Q: What does r²SCAN+rVV10 give for the reaction HfCl4 → HfCl3* + Cl* on bare Ir(111) (1.02 nm² cell) (remark: not checked against measurements)?
A: The reaction energy (from the separated reactants to the adsorbed products) is -1.88 eV.

Q: What does RPBE//rev-vdW-DF2 give for the reaction Mo((CH3)3CNH)(NH)* → Mo((CH3)3CNH)N* + H* on Mo/N-terminated β-Mo2N(001) (remark: this method puts whole depositions too far uphill)?
A: The reaction energy (each species adsorbed separately) is 0.17 eV.

Q: What does optB88-vdW//r²SCAN+rVV10 give for the reaction N-H* + Hf(NO3)4 → N-Hf(NO3)3* + HNO3 on AlN(0001) with a mixed 3:1 NH2:NH3 termination, one group on every top Al atom (1.00 nm² supercell) (remark: not checked against measurements; the polar slab has an unscreened field)?
A: The reaction energy (from the separated reactants to the separated products) is -0.34 eV.

Q: What does r²SCAN+rVV10 give for the reaction Ta-N + H2O → Ta-OH + H-N of one molecule with one Ta-N bond in Ta3N5 glass (lowest value found among bonds of this type) (remark: this method missed its lab check on reaction energies; a learned potential made the glass; the search is unsure in glasses with a metal; the attacked bond doesn't fully break)?
A: The reaction energy (from the free gas and the empty glass, negative if favourable) is -1.59 eV.